A Br atom (bonded to Ti, and to 2 Ru of the surface; Br-Ti 2.61 Å, Br-surface Ru 2.60 to 2.75 Å) of intact adsorbed TiBr4 on Ru(0001), with a quarter layer of O in hcp hollows (2×2) (coverage 0.99 per nm²) was studied in r2SCAN ΔSCF on r2SCAN+rVV10 geometries (remark: its lab check passed, but had no case like this; partly dissociated, with a bond stretched by over 18%; at best metastable, as a reacted form is lower; a bond of the surface opens), where its BE(Br 3d5/2) relative to the Fermi edge with single-line experimental calibration equals 69.40 eV.